Calculated properties

Within r²SCAN, B_{i} diffusion in RuO2 (space group P42/mnm) (at the highest saddle for diffusion along [001], B next to 4 O) (remark: run without spin, though r2SCAN would give the crystal moments) is found to have a QTAIM atomic charge q(B) of 2.36 e and a V_Bader(B) of 1.3 Å³.
The (Be_{B} + Vac_{N}) complex in h-BN (at the measured lattice, charge 0) was studied in r²SCAN (remark: the vacancy's electrons may be shared out unevenly), where its q_Bader(B) averaged over 2 atoms 1.8 Å from the defect center equals 1.45 e, its q_Bader(N) averaged over 2 atoms 2.0 Å from the defect center equals -2.26 e, its q_Bader(N) averaged over 2 atoms 2.5 Å from the defect center equals -2.21 e, its q_Bader(B) averaged over 2 atoms 2.6 Å from the defect center equals 2.22 e, its q_Bader(N) averaged over 2 atoms 3.1 Å from the defect center equals -2.23 e and its q_Bader(B) averaged over 2 atoms 3.2 Å from the defect center equals 2.22 e.
A B atom (in BHO; bonded to O, and to 2 O of the surface) of the adsorbed product of the step O-H* + O-B(OH)2* → (O)2B(OH)* + H2O (earlier: BCl3 binds at O-H and loses Cl as HCl, then H2O replaces the grafted group's Cl with OH, releasing HCl (twice)) on non-crystalline SiO2 carrying 4.1 OH per nm² of surface (coverage 0.69 per nm²) was studied in r2SCAN on r2SCAN+rVV10 geometries (remark: one small patch, and a learned potential made the glass; the surface is metastable, as it has a lower form; the product may have lower forms), where its Bader charge on B in the ground state equals 2.38 e, its final-state Bader charge of B, including the core-hole charge equals 2.14 e and its adsorbate's uptake of Bader electrons in response to core ionisation (overstates the charge transfer) equals 0.84.
Within r²SCAN, B_{i} diffusion in Ti2N (space group P42/mnm) (at the highest saddle for diffusion in three dimensions, B next to 6 Ti, host N displaced off the lattice sites) is found to have a QTAIM atomic charge q(B) of -1.83 e and a V_Bader(B) of 14.4 Å³.